Formula	Space group	Method	Average distance d_avg from Se to the 7 nearest atoms [angstrom]	Average distance d_avg from S to the 7 nearest atoms [angstrom]
monoclinic Y4Ag4SeS3Te4	#8	r2SCAN meta-GGA	3.037	2.999